First-principles data

DFT (LDA) predicts that the neutral Sc vacancy (6-fold site) in Sc$_3$C$_2$Sb (P6$_3$/mmc, no. 194) (supercell size: 36 atoms, reference: pure elements) (remark: doubtful: it includes the strain energy of another functional's geometry) has a formation energy of 8.63 eV.
DFT (PBEsol) gives Ge substituting for As (5-fold site) in Ba2Ag4SbAs3 (C222) (1 in 9) a substitution energy of 0.71 eV.